Cu (copper) (Fm-3m, #225), Zr_Cu–Cl_Cu defect pair, 108-site supercell by r2SCAN meta-GGA (remark: this method missed its lab check on indium's pairs in Cu and Ag) → E_bind for the most energetically favourable geometry found (positive if bound) 0.348 eV